Calculated properties

| Compound | Space group | System | Method | Remark | Distance between the Ru-Si neighbours that the load stretches most (at 25% tensile strain) [Å] | Distance between the Ru-Si neighbours that the load stretches most (at 27.5% tensile strain) [Å] | Distance between the Ru-Si neighbours that the load stretches most (at 30% tensile strain) [Å] | Distance between the Ru-Si neighbours that the load stretches most (at 32.5% tensile strain) [Å] |
|---|---|---|---|---|---|---|---|---|
| ruthenium monosilicide | #221 | uniaxial tension along [111] superimposed on a constant hydrostatic pressure of 8 GPa, other stress components relaxed, stress and strain relative to the hydrostatic state | r2SCAN meta-GGA | past the first instability in r2SCAN | 3.125 | 3.188 | 3.250 | 3.313 |